DFT results

DFT (PBEsol) run on B3 aluminum phosphide, +2% (001) biaxial strain, out-of-plane dimension fixed finished: ⟨dNN⟩ = 2.399 Å, shortest Al–neighbor distance in the first coordination shell = 2.399 Å, longest center-to-vertex distance in the Al coordination polyhedron = 2.399 Å
DFT (PBEsol) run on Ta [Im-3m] finished: total EPC strength λ = 0.947, conduction-electron mean free path at 300 K = 3.683 nm; vs measured: electron–phonon coupling constant 0.65